{"formula": "otherwise clean Si(001)-2×1, with one As atom in the nearest like top site that isn't bonded to the site", "case": "reaction H* + H* → H2(g) (recombinative desorption) at the two atoms of one dimer (Si-H and Si-H), 2.36 nm² cell", "xc": "r2SCAN+rVV10", "remark": "this method missed its lab check on barriers", "activation barrier [eV]": 2.58, "reverse barrier (from the adsorbed products) [eV]": 0.49}
{"formula": "the gas-phase oxidative addition PtCl2(CO) + H2 → PtH2Cl2(CO)", "xc": "transition-state theory with Eckart tunneling on ωB97M-V//ωB97X-D3(BJ)", "remark": "this method missed its lab check on rates; overstated, as the saddle lies below the reactants; may be far slower at low pressure", "log10 of the rate constant in cm³ molecule⁻¹ s⁻¹ (100 °C, high-pressure limit)": -10.2, "log10 of the rate constant in cm³ molecule⁻¹ s⁻¹ (200 °C, high-pressure limit)": -10.4, "log10 of the rate constant in cm³ molecule⁻¹ s⁻¹ (300 °C, high-pressure limit)": -10.6, "log10 of the rate constant in cm³ molecule⁻¹ s⁻¹ (400 °C, high-pressure limit)": -10.7}